When a Mg–vacancy defect pair (MgZr–VO) in monoclinic ZrO₂ (in its lowest form at each charge) is calculated with DD-r²SCAN (remark: the supercell may bias an open shell's anisotropy; a doubtful electronic state; not checked against measurements), the dE_f/dε_∥ ((001) biaxial strain, tension positive, charge state -1, E_F = E_VBM) is 0 meV/% and the formation energy strain slope, uniaxial tension ∥ [100], q = -1, E_F − E_VBM = 0 is -55 meV/%. When iPrOH adsorbed on bare TiN(111), ending in Ti (coverage 1.08 per nm², intact) is calculated with r²SCAN+rVV10 (remark: this method missed its lab check; the slab's magnetism is unchecked; the slab's magnetism is probably much exaggerated; at best metastable, as a reacted form is lower in r2SCAN+rVV10), the adsorption energy, negative when adsorption is favourable is -1.27 eV. We ran DD-r²SCAN on a F–Mg defect pair (FO–MgAl) in α-Al₂O₃ (R3̄c, rhombohedral) (in its lowest form at each charge) (remark: the supercell may bias an open shell's anisotropy; not checked against measurements) and found that its P_min (q = +1, E_F at VBM), lowest principal value of the elastic dipole tensor P_ij (P > 0 for expansion) is 6.8 eV, its middle eigenvalue of the elastic dipole tensor, charge state +1, E_F at the valence band maximum (positive for lattice expansion) is 8.9 eV and its maximum eigenvalue of the elastic dipole tensor P_ij for q = +1 and E_F = E_VBM (positive = expansive) is 14.7 eV. We ran r²SCAN+rVV10 on C-substituted HfO₂ (monoclinic, P21/c) with a C cation fraction of 6.25% (stress-free, one quasi-random Hf30C2O64 cell) and found that its Z*(C), mean is 2.67 e, its Z*(Hf), mean is 5.09 e and its Z*(O), mean is -2.47 e. When vacancy-compensated Si-doped AlN in the layered hexagonal phase, kept flat, with 12.5% Si and 4.17% vacancies per cation site (stress-free, one quasi-random Al40Si6N48 cell) is calculated with r²SCAN+rVV10 (remark: not checked against measurements), the ΔE relative to wurtzite is 221.8 meV per formula unit. We ran ωB97X-D3(BJ) on gaseous SiEt2⁺ (doublet, cation of: diethylsilicon) and found that its Hirshfeld charge on Si is 0.58 e, its least positive Hirshfeld charge on one ethyl ligand is 0.16 e, its most positive Hirshfeld charge on one ethyl ligand is 0.26 e, its spin population (Hirshfeld) of the silicon atom is 0.71, its lowest Hirshfeld spin population on one ethyl ligand is 0.14 and its highest Hirshfeld spin population on one ethyl ligand is 0.15. When HfCl4 adsorbed on a full inhibitor layer of CF3COOH (bound by CF3COOH → C2O2F3* + ½ H2; 6.1 per nm²), less one molecule per cell, on clean (111) surface of copper (1.48 nm² cell) is calculated with transition-state theory on rev-vdW-DF2//r²SCAN+rVV10 (remark: not checked against measurements; it binds more strongly between the inhibitors; rates may be too high at low temperature; with estimated vibrations), the Arrhenius activation energy of molecular desorption at 250 °C is 0.37 eV, the lg(k_des/s⁻¹), molecular desorption, T = 150 °C is 12.1 and the lg(k_des/s⁻¹), molecular desorption, T = 250 °C is 12.9. When Er-doped wurtzite GaN with Er on 25% of cation sites (stress-free, one quasi-random Ga36Er12N48 cell) is calculated with r²SCAN+rVV10 (remark: this method missed its lab check), the high-frequency dielectric constant perpendicular to the c axis is 5.85 and the extraordinary component of the high-frequency dielectric tensor, E ∥ c is 5.94. We ran CCSD(T)//ωB97X-D3(BJ) on the dissociative attachment process e + NbO(OH) → O⁻ + Nb(OH) in the gas phase (remark: not checked against measurements; some of this molecule's thresholds have a large triples correction) and found that its thermodynamic threshold (T = 0 K) is 6.24 eV. We ran scalar-relativistic LDA on an isolated pair of neutral Al and Sc atoms (lowest electronic state found, relative to the separate atoms) (remark: not checked against measurements) and found that its interatomic potential at 0.45 Å is 852.0 eV, its interatomic potential at 0.5 Å is 627.9 eV, its interatomic potential at 0.6 Å is 367.8 eV, its interatomic potential at 0.7 Å is 235.5 eV, its interatomic potential at 0.8 Å is 160.7 eV and its interatomic potential at 0.9 Å is 109.6 eV. We ran rev-vdW-DF2//r²SCAN+rVV10 on the reaction Ta(NMe2)5 → C10H29N5Ta* + H* (by C-H scission; Ta(NMe2)5 = pentakis(dimethylamido)tantalum) at a full inhibitor layer of butanethiol (bound by BuSH → C4H9S* + ½ H2; 5.7 per nm²), less one molecule per cell, on clean (0001) surface of ruthenium (1.57 nm² cell) (remark: not checked against measurements; from a constrained structure, not a true saddle) and found that its transition-state energy relative to the separated reactants is 4.14 eV, its activation barrier from the adsorbed state is 4.75 eV and its inhibitor-induced shift in transition-state energy (inhibited minus uninhibited surface, each at its best site) is 5.60 eV. When a H–H defect pair (Hᵢ–Hᵢ) in HfO₂ (Pca2₁, orthorhombic) (charge +1, spin 1/2, about C1 symmetry) is calculated with DD-PBE0 on HSE06 geometries (remark: this charge is never the stable one; the electron may be partly the host's own), the total spin-up minus spin-down population of the H atoms is 0.28 electrons, the total spin-up minus spin-down population of the Hf atoms is 0.40 electrons and the total spin-up minus spin-down population of the O atoms is 0.33 electrons. When one Xe atom in sp²-hybridized amorphous BN (at one cell's bottleneck, in a ring of 7 B and 7 N atoms, centred 0.94 Å from the nearest atom of the undisturbed glass, closest contact Xe to N 2.58 Å) is calculated with transition-state theory on r²SCAN+rVV10 (remark: not checked against measurements; the glass is a bond-switching model; bonds of the glass change; uncertain by an order of magnitude or more; a real film may be far more permeable), the log₁₀ gas permeability in mol·m/(m²·s·Pa), that cell, dilute limit, 25 °C is -143.5, the log₁₀ gas permeability in mol·m/(m²·s·Pa), that cell, dilute limit, 200 °C is -95.9 and the log₁₀ gas permeability in mol·m/(m²·s·Pa), that cell, dilute limit, 400 °C is -71.8. When gaseous Zn(OAc)2 (name: bis(acetato)zinc) is calculated with ωB97M-V//ωB97X-D3(BJ), the Zn 4s weight in the excess-electron MO of the relaxed anion is 60 %, the O 2p weight in the excess-electron MO of the relaxed anion is 16 %, the residual weight of the relaxed anion's extra-electron orbital after projecting out the occupied free-atom shells is 20 % and the rms radius of the added electron's orbital at the anion equilibrium geometry is 2.0 angstrom. We ran a mean-field microkinetic model on optB88-vdW//rev-vdW-DF2 (worse than guessing on published processes) on the thermal ALD process for WSi₂ with WOCl₄ as the first precursor and SiH₂Cl₂ as the second reactant on Si-terminated tetragonal WSi₂(112) (doses: 10 Pa for 2 s then 100 Pa for 10 s, with 5 s purges) (remark: this model missed its lab check; some by-products' volatility is assumed; saturation is unsure, as dense layers rebuild the surface; no growth of WSi2, with solid SiO2 favoured; that may be false, as this functional puts deposition too far uphill) and found that its net Si growth per cycle at 100 °C is 0.00 atoms/nm², its net W growth per cycle at 100 °C is 0.00 atoms/nm², its net Si growth per cycle at 200 °C is 0.00 atoms/nm² and its net W growth per cycle at 200 °C is 0.00 atoms/nm². When a Ru adatom on Pd(111) is calculated with GGA-PBEsol (remark: the same calculation in r2SCAN+rVV10 missed its lab check on barriers), the hopping diffusion barrier E_hop along the lowest-barrier direction is 0.098 eV.